DFT results

r²SCAN+rVV10 gives a surface Si atom (bonded to 2 H and 2 Si; 0.1 Å above the adsorbate-free surface's top heavy atom) beside reacted F2 (split into 2 × F (on Si)) on dimerized Si(100) (2×1) with a monolayer of H, one on each dimer atom (coverage 0.85 × 10¹⁴ cm⁻²) (remark: other products may be lower) a Si-H bond length (min) of 1.48 Å, a maximum Si–H bond length of 1.49 Å and a silicon–silicon bond length of 2.35 Å.